First-principles data

| Formula | Symmetry | Functional | Absorptive part of the interband relative permittivity at 0.5 eV | Absorptive part of the interband relative permittivity at 0.75 eV | Absorptive part of the interband relative permittivity at 1 eV | Absorptive part of the interband relative permittivity at 1.25 eV | Absorptive part of the interband relative permittivity at 1.5 eV | Absorptive part of the interband relative permittivity at 2 eV |
|---|---|---|---|---|---|---|---|---|
| CaRh2Zn3 | #191 | r2SCAN | 57 | 40 | 28 | 23 | 23 | 14 |
| Pd5RhSc6 | #65 | r2SCAN | 23 | 18 | 16 | 8.2 | 6.0 | 5.9 |